Computed values

Fe5Ni3 [R3m] by r2SCAN -> unit-cell parameter a 2.530 Å, unit cell dimension c 49.64 Å
SrPdF6 [R-3m], sulfur dopant on a fluorine site (S(F)), sublattice concentration 1/24 by PBEsol -> unit-cell parameter a 7.481 Å, unit cell dimension c 6.911 Å, mean distance between the dopant and the closest atom 2.202 Å, volume change per atom 4.555 %
gallium monosulfide (GaS) [Pnnm], phosphorus dopant on a sulfur site (P(S)), sublattice concentration 1/16 by r2SCAN -> unit-cell parameter a 5.422 Å, b lattice parameter 9.101 Å, unit cell dimension c 3.665 Å, average nearest-neighbor distance at the 3-coordinate dopant site 2.332 Å, volume change per atom -0.989 %
CuBSe2 [Pna2_1] by HSE06 -> unit-cell parameter a 6.121 Å, b lattice parameter 7.433 Å, unit cell dimension c 5.986 Å, volumetric mass density 5.665 g/cm^3, average nearest-neighbor distance ⟨dNN⟩ 2.139 Å, shortest interatomic distance 2.052 Å
ScInZnSe3 [P2_1/m] by r2SCAN -> unit-cell parameter a 7.995 Å, b lattice parameter 3.932 Å, unit cell dimension c 10.62 Å, volumetric mass density 4.934 g/cm^3, average nearest-neighbor distance ⟨dNN⟩ 2.625 Å, β (conventional cell) 111.4 °
AgAlS2 [P3m1], Hf substituting for Ag, 1 in 9 by PBEsol -> unit-cell parameter a 3.500 Å, unit cell dimension c 6.919 Å, average nearest-neighbor distance at the 4-coordinate dopant site 2.519 Å, volume change per atom 2.652 %
YRh3B2 [P6/mmm], aluminum dopant on a boron site (Al(B)), sublattice concentration 1/12 by r2SCAN -> unit-cell parameter a 5.390 Å, unit cell dimension c 3.183 Å, average nearest-neighbor distance at the 6-coordinate dopant site 2.470 Å, volume change per atom 2.057 %
TiV2NbO8 [Pm], F substituting for O (site 4 of 8), 1 in 16 by r2SCAN -> unit-cell parameter a 6.155 Å, b lattice parameter 3.879 Å, unit cell dimension c 8.814 Å, average nearest-neighbor distance at the 3-coordinate dopant site 2.258 Å, volume change per atom 3.410 %
NH4At [P-43m], As substituting for N, 1 in 8 by r2SCAN -> unit-cell parameter a 4.494 Å, average nearest-neighbor distance at the 4-coordinate dopant site 1.505 Å, volume change per atom 3.905 %
chalcopyrite CuAlSe2 [I-42d], Ag substituting for Al, 1 in 8 by r2SCAN -> unit-cell parameter a 5.584 Å, unit cell dimension c 11.21 Å, average nearest-neighbor distance at the 4-coordinate dopant site 2.569 Å, volume change per atom 1.046 %
Ti2NbMn3 [P4/mmm] by r2SCAN -> unit-cell parameter a 3.000 Å, unit cell dimension c 8.953 Å, volumetric mass density 7.284 g/cm^3, average nearest-neighbor distance ⟨dNN⟩ 2.588 Å, average distance between Ti and its 14 nearest neighbours 2.761 Å
MgSeO4 [I-4] by HSE06 -> unit-cell parameter a 5.429 Å, unit cell dimension c 7.839 Å